C8H6I2N2 (Pca21) by DFT-LDA (remark: doubtful) -> mean electron effective mass 1.79 m_e
Sn6N6TeS2 (P-31m) by hybrid DFT (HSE06) -> density of states within about 0.4 eV of the Fermi level 0.141 states/eV per atom, elastic constant C11 228.7 GPa, elastic constant C12 100.9 GPa, elastic constant C13 85.27 GPa, elastic constant C33 202.7 GPa, elastic constant C44 16.36 GPa
FePt6Ni (P4/mmm) by DFT (PBEsol) -> formation energy -0.1 eV/atom
Sr3Ru2O7 (I4/mmm) by TPSS -> density of states within about 0.4 eV of the Fermi level 0.326 states/eV per atom, spin polarisation near the Fermi level -51.45 %, largest spin moment on one atom 1.384 μB
RbNa2MnO4 (I-4) by DFT (r2SCAN) -> volume 17 Å³/atom
CoNb2O6 (C2/m) by hybrid DFT (HSE06) -> theoretical band gap 4.2 eV
Pb2CdSnS4 (P4mm), +1% biaxial strain in the (001) plane by DFT (r2SCAN) -> lattice constant a 4.175 Å, lattice constant c 11.61 Å, density 6.351 g/cm³, mean distance to the nearest neighbour 2.727 Å, shortest distance from S to its first shell of neighbours 2.592 Å, longest distance from S to its first shell of neighbours 3.257 Å
Cr8Ru (I4/mmm), -1.5% isotropic strain within the (001) plane by DFT (r2SCAN) -> strain normal to the (001) plane 0.984 %